Simulation summary

DD-PBE0 on HSE06 geometries run on monoclinic ZrO₂ (space group #14), oxygen divacancy, charge -1, spin 1/2, on the O site with 4 Zr at a mean 2.21 Å and the O site with 4 Zr at a mean 2.21 Å, about Ci symmetry, nucleus: Zr with 7 O at 2.05 to 2.28 Å, 4.07 Å from the atom with the most spin, mean of 2 alike (remark: hardly checked against measurements for such a metal; the orbital term is left out, and may be large; the isotropic part lacks core polarization) finished: axial ⁹¹Zr hyperfine coupling b (A∥ = a + 2b) = 0.12 MHz